Calculated properties

## amorphous-phase InGaZnO4, O atom (of a hydroxyl; neighbours Ga at 2.02 Å (which has 5 O), Zn at 2.02 Å (5 O), Ga at 2.08 Å (5 O); H at 0.970 Å; 0.97 Å from the defect) at interstitial H (charge +1; as a hydroxyl; nearest metals Ga at 2.4 Å, Ga at 2.7 Å, Zn at 2.7 Å, Ga at 2.8 Å and Ga at 3.2 Å), broadening width 1 eV, energies corrected to reproduce the experimental peak in ZnO
LAK with a full core hole on r²SCAN geometries results
remark: such values missed their lab check; a learned potential made the glass; includes a lasting rearrangement of the glass
O K-edge absorption onset at a cross section of 0.25 Mb: 533.89 eV
O K-edge XAS centroid (528–548 eV): 539.79 eV
O K-edge NEXAFS peak position (1st of 2): 536.4 eV
O K-edge XAS peak position (peak 2 of 2): 542.8 eV

## In-Ga-Zn oxide (amorphous, 1:3:2 metal atomic ratio), O atom (neighbours Ga at 1.85 Å (which has 4 O), Ga at 1.93 Å (4 O), Ga at 2.05 Å (5 O)), non-defective cell, melt-quench realization 2, spectrum broadened by 1 eV, photon energies calibrated using the experimental ZnO peak
LAK with a full core hole on r²SCAN geometries results
remark: such values missed their lab check; a learned potential made the glass
O K-edge absorption onset at a cross section of 0.25 Mb: 532.66 eV
O K-edge XAS centroid (528–548 eV): 538.53 eV
O K-edge NEXAFS peak position (1st of 2): 534.5 eV
O K-edge XAS peak position (peak 2 of 2): 537.5 eV

## amorphous In-Ga oxide (In:Ga = 1:1), O atom (of a hydroxyl; neighbours Ga at 1.88 Å (which has 4 O), Ga at 2.12 Å (5 O), In at 2.39 Å (6 O); H at 0.999 Å; 1.0 Å from the defect) at interstitial H (charge +1; as a hydroxyl; nearest metals Ga at 2.3 Å, Ga at 2.3 Å, Ga at 2.5 Å, Ga at 2.9 Å and In at 3.2 Å), 1 eV broadening, energy scale calibrated to ZnO's measured peak
r²SCAN with a full core hole results
remark: such values missed their lab check; a learned potential made the glass
O K-edge absorption onset at a cross section of 0.25 Mb: 533.83 eV
O K-edge XAS centroid (528–548 eV): 539.79 eV
O K-edge NEXAFS peak position (1st of 3): 535.4 eV
O K-edge XAS peak position (peak 2 of 3): 538.0 eV
E_peak (O K-edge absorption, peak 3 of 3): 540.1 eV

## amorphous indium zinc oxide with an atomic In:Zn ratio of 1:3, O atom (neighbours In at 2.04 Å (which has 5 O), Zn at 2.04 Å (4 O), Zn at 2.05 Å (5 O), Zn at 2.43 Å (5 O), Zn at 2.45 Å (5 O)), non-defective cell, melt-quench realization 2, spectrum broadened by 1 eV, photon energies calibrated using the experimental ZnO peak
r²SCAN with half a core hole results
remark: such values missed their lab check; a learned potential made the glass
O K-edge absorption onset at a cross section of 0.25 Mb: 530.96 eV
O K-edge XAS centroid (528–548 eV): 538.21 eV
photon energy at the only peak of the oxygen K-edge X-ray absorption spectrum: 534.7 eV

## In-Ga-Zn oxide (amorphous, 10:1:1 metal atomic ratio), O atom (neighbours In at 2.11 Å (which has 5 O), In at 2.25 Å (6 O), In at 2.25 Å (5 O), In at 2.30 Å (5 O)), non-defective cell, melt-quench realization 4, spectrum broadened by 1 eV, photon energies calibrated using the experimental ZnO peak
LAK with a full core hole on r²SCAN geometries results
remark: such values missed their lab check; a learned potential made the glass
O K-edge absorption onset at a cross section of 0.25 Mb: 531.26 eV
O K-edge XAS centroid (528–548 eV): 537.99 eV
O K-edge NEXAFS peak position (1st of 3): 532.9 eV
O K-edge XAS peak position (peak 2 of 3): 537.9 eV
E_peak (O K-edge absorption, peak 3 of 3): 540.3 eV

## In-Ga-Zn oxide (amorphous, 4:1:1 metal atomic ratio), O atom (neighbours In at 2.03 Å (which has 5 O), In at 2.09 Å (5 O), In at 2.19 Å (6 O); 2.68 Å from the defect) at an O vacancy (charge +2; the missing O was bonded to 3 In and 1 Ga; nearest metals Ga at 2.1 Å, In at 2.5 Å, In at 2.5 Å, In at 2.6 Å and Zn at 2.8 Å), broadening width 1 eV, energies corrected to reproduce the experimental peak in ZnO
r²SCAN with half a core hole results
remark: such values missed their lab check; a learned potential made the glass
O K-edge absorption onset at a cross section of 0.25 Mb: 530.52 eV
O K-edge XAS centroid (528–548 eV): 538.23 eV
O K-edge NEXAFS peak position (1st of 2): 532.0 eV
O K-edge XAS peak position (peak 2 of 2): 538.4 eV

## In-Ga-Zn oxide (amorphous, 1:1:4 metal atomic ratio), O atom (neighbours Ga at 1.85 Å (which has 4 O), Ga at 1.88 Å (3 O), Zn at 2.01 Å (5 O); 2.78 Å from the defect) at an O vacancy (charge 0; the missing O was bonded to 1 In, 1 Ga and 1 Zn; nearest metals Ga at 1.4 Å, In at 1.8 Å, Zn at 2.5 Å, In at 3.5 Å and In at 3.5 Å), broadening width 1 eV, energies corrected to reproduce the experimental peak in ZnO
LAK with a full core hole on r²SCAN geometries results
remark: such values missed their lab check; a learned potential made the glass
O K-edge absorption onset at a cross section of 0.25 Mb: 531.91 eV
O K-edge XAS centroid (528–548 eV): 538.66 eV
O K-edge NEXAFS peak position (1st of 3): 535.3 eV
O K-edge XAS peak position (peak 2 of 3): 537.1 eV
E_peak (O K-edge absorption, peak 3 of 3): 545.6 eV

## In-Ga-Zn oxide (amorphous, 5:1:6 metal atomic ratio), O atom (neighbours Zn at 1.95 Å (which has 4 O), Zn at 1.98 Å (4 O), Zn at 1.99 Å (3 O), Zn at 2.00 Å (4 O); 2.34 Å from the defect) at an O vacancy (charge 0; the missing O was bonded to 1 In and 3 Zn; nearest metals In at 1.5 Å, Zn at 1.8 Å, Zn at 1.9 Å, Zn at 2.6 Å and Zn at 3.0 Å), broadening width 1 eV, energies corrected to reproduce the experimental peak in ZnO
LAK with a full core hole on r²SCAN geometries results
remark: such values missed their lab check; a learned potential made the glass
O K-edge absorption onset at a cross section of 0.25 Mb: 531.66 eV
O K-edge XAS centroid (528–548 eV): 538.42 eV
O K-edge NEXAFS peak position (1st of 2): 535.9 eV
O K-edge XAS peak position (peak 2 of 2): 540.9 eV

## amorphous In-Ga-Zn oxide (In:Ga:Zn = 4:2:3), O atom (neighbours Ga at 1.82 Å (which has 4 O), Zn at 2.04 Å (3 O), In at 2.10 Å (5 O); 2.38 Å from the defect) at an O vacancy (charge +2; the missing O was bonded to 2 In, 1 Ga and 1 Zn; nearest metals Zn at 1.8 Å, Ga at 2.5 Å, In at 2.6 Å, In at 2.7 Å and Zn at 3.5 Å), 1 eV broadening, energy scale calibrated to ZnO's measured peak
LAK with a full core hole on r²SCAN geometries results
remark: such values missed their lab check; a learned potential made the glass; the structure isn't a minimum in HSE06
O K-edge absorption onset at a cross section of 0.25 Mb: 531.70 eV
O K-edge XAS centroid (528–548 eV): 538.27 eV
O K-edge NEXAFS peak position (1st of 4): 533.1 eV
O K-edge XAS peak position (peak 2 of 4): 535.3 eV
E_peak (O K-edge absorption, peak 3 of 4): 537.3 eV
O K-edge XAS peak position (4th of 4 peaks): 540.8 eV

## In-Ga-Zn oxide (amorphous, 3:1:2 metal atomic ratio), O atom (neighbours Zn at 1.90 Å (which has 4 O), In at 2.15 Å (5 O), In at 2.17 Å (6 O), In at 2.35 Å (6 O)), non-defective cell, melt-quench realization 3, spectrum broadened by 1 eV, photon energies calibrated using the experimental ZnO peak
r²SCAN with half a core hole results
remark: such values missed their lab check; a learned potential made the glass
O K-edge absorption onset at a cross section of 0.25 Mb: 531.94 eV
O K-edge XAS centroid (528–548 eV): 538.30 eV
O K-edge NEXAFS peak position (1st of 2): 533.8 eV
O K-edge XAS peak position (peak 2 of 2): 538.2 eV

## In-Ga-Zn oxide (amorphous, 1:2:1 metal atomic ratio), O atom (neighbours Ga at 1.85 Å (which has 4 O), Zn at 1.95 Å (4 O), In at 2.09 Å (4 O); 3.35 Å from the defect) at an O vacancy (charge 0; the missing O was bonded to 1 In, 2 Ga and 1 Zn; nearest metals Ga at 1.6 Å, In at 1.6 Å, Zn at 1.9 Å, Ga at 3.2 Å and Ga at 3.2 Å), broadening width 1 eV, energies corrected to reproduce the experimental peak in ZnO
r²SCAN with a full core hole results
remark: such values missed their lab check; a learned potential made the glass; includes a lasting rearrangement of the glass
O K-edge absorption onset at a cross section of 0.25 Mb: 532.01 eV
O K-edge XAS centroid (528–548 eV): 538.40 eV
photon energy at the only peak of the oxygen K-edge X-ray absorption spectrum: 536.3 eV

## amorphous In-Ga-Zn oxide (In:Ga:Zn = 2:1:2), O atom (neighbours Ga at 1.85 Å (which has 5 O), In at 2.08 Å (5 O), In at 2.24 Å (6 O), Zn at 2.31 Å (5 O)), defect-free, quenched sample 2, 1 eV broadening, energy scale calibrated to ZnO's measured peak
LAK with a full core hole on r²SCAN geometries results
remark: such values missed their lab check; a learned potential made the glass
O K-edge absorption onset at a cross section of 0.25 Mb: 531.76 eV
O K-edge XAS centroid (528–548 eV): 538.72 eV
O K-edge NEXAFS peak position (1st of 4): 533.4 eV
O K-edge XAS peak position (peak 2 of 4): 535.0 eV
E_peak (O K-edge absorption, peak 3 of 4): 539.6 eV
O K-edge XAS peak position (4th of 4 peaks): 546.6 eV